crystal & space group & system & method & remark & result \\
\hline
Hf6ZrCN6 & Cm & phosphorus on the nitrogen site (P_N) (site 2 of 6), 1-in-18 replacement & r²SCAN & doubtful & substitution energy 3.12 eV \\
HfNiGe & P63mc & (10-10) surface, 14.0 Å film & r²SCAN & - & density of states within about 0.2 eV of the Fermi level 0.449 states/eV per atom \\
Ag2SbBS4 & Pmn2_1 & neutral boron-on-sulfur antisite (B_S) (site 1 of 3), relative to the pure elements, supercell of 32 atoms & HSE & doubtful: it includes the strain energy of another functional's geometry & formation energy 3.75 eV \\
Zr2Cu2GeSiP2 & P-4m2 & neutral Zr interstitial, 32-atom cell & GGA-PBEsol & - & density of states within about 0.4 eV of the Fermi level 0.288 states/eV per atom \\
TiTa2 & I4/mmm & (110) surface, 7.0 Å film & r2SCAN+SOC & - & surface energy 2.34 J/m2 \\
In2Ga2S3Se3 & C2 & (100)-oriented surface, film thickness 9.5 Å & GGA-PBEsol & - & surface energy 0.31 J/m2 \\
NaAu3HfTe4 & P-43m & neutral hafnium monovacancy (V_Hf), relative to the pure elements, supercell of 36 atoms & r²SCAN & - & formation energy 4.55 eV \\
ScIn6GaN8 & Pm & neutral gallium-on-indium antisite (Ga_In) (site 5 of 6), relative to the pure elements, supercell of 32 atoms & r²SCAN & - & formation energy -0.77 eV \\